First-principles data

clean Ru(10-10), surface Ru atom (bonded to 12 Ru; 2.2 Å below the surface's top heavy atom; one of 8 alike) by r2SCAN ΔSCF on r2SCAN+rVV10 geometries → core-level Ru 3d5/2 binding energy (from the Fermi level, calibrated to one measured line) 280.14 eV, core-level Ru 3d5/2 binding-energy shift (relative to the substrate's own line) 0.15 eV, initial-state part of the Ru 3d5/2 shift (relative to the substrate's own line) 0.20 eV, final-state (screening) part of the Ru 3d5/2 shift (relative to the substrate's own line) -0.05 eV